Computed values

Calculations on the (112̄0) facet of Zn₂Cd₃S₃Se₂ (R3m, rhombohedral) (t_film = 6.1 Å) with r2SCAN+D3(BJ) yield a computed Eg of 2.2 eV.
Calculations on NiCoHfSi₂ (C2/m, monoclinic) with MACE-MPA-0 (machine-learned potential) yield a bulk modulus K of 171 GPa.
With DFT-PBE, we obtain for AgHF₂ (R3̄m, rhombohedral) an a of 3.847 angstrom, a c lattice constant of 14.04 angstrom, a mass density of 4.067 g/cm^3, an average nearest-neighbor distance of 1.491 angstrom and a separation of the closest pair of atoms of 1.148 angstrom.
Calculations on the (110) surface of TiMoN (I41md) (7.4 Å film) with DFT-PBE yield a WF of 3.5 eV.
With PBE+D4, we obtain for the (11-20) surface of SrAl2Si2 (P-3m1) (6.3 Å film) a N(E) within ~0.2 eV of EF of 0.249 states/eV per atom.
With SevenNet-l3i5+D3(BJ) (machine-learned potential), we obtain for the neutral aluminum vacancy in AlGaIn₂Sb₄ (P1, triclinic) (32-atom supercell, referenced to the pure elements) a defect formation energy of 1.0 eV.
Calculations on a sheet of As2Sb2Se3Te3 (Cm) (2 layers) with DFT (LDA) (remark: doubtful) yield an EA of 4.4 eV.
With DFT-PBEsol, we obtain for La4Au2CuAgAl12 (I4mm) a computed Eg of 0.0 eV.
Calculations on the (010) facet of ZrHfO₄ (P2₁/m, monoclinic) (t_film = 3.6 Å) with HSE06@PBE yield an E_vac − E_VBM of 7.3 eV.
Calculations on AgCo (P6̄m2, hexagonal) with EAM (force field) yield a bulk modulus K of 143 GPa.
Calculations on the (101̄0) facet of MoTiN₂ (P3̄m1, trigonal) (t_film = 5.0 Å) with DFT-PBEsol (remark: doubtful: it includes the strain energy of another functional's geometry) yield a surface energy per unit area of 2.2 J m⁻².
Calculations on the (001) facet of TaSb₂ (C2/m, monoclinic) (t_film = 7.1 Å) with SevenNet-0 (machine-learned potential) yield a surface energy per unit area of 1.4 J m⁻².
Calculations on In2GaSb3 (P3m1) with DFT-PBEsol yield a VRH shear modulus G of 22.61 GPa, a polycrystalline Young's modulus (Hill) of 58.12 GPa, an elastic modulus C11 of 78.12 GPa, an elastic modulus C12 of 29.78 GPa, an elastic modulus C13 of 25.96 GPa and an elastic modulus C33 of 86.40 GPa.
Calculations on the (001) surface of MgO (Fm-3m) (17.0 Å film) with DFT-PBE yield an average nearest-neighbor distance of 2.122 angstrom, an extent of the slab's atomic coordinates along the surface normal of 14.95 angstrom and a separation of the closest pair of atoms of 2.107 angstrom.
With WC, we obtain for GaAl₂TiO₆ (R3, rhombohedral) (remark: doubtful: it includes the strain energy of another functional's geometry) an enthalpy of formation of -2.7 eV per atom.
With DFT-r2SCAN, we obtain for Ga₄In₂P₃Sb₃ (Pmm2, orthorhombic) an a of 4.172 angstrom, a unit cell dimension b of 12.78 angstrom and a c lattice constant of 5.871 angstrom.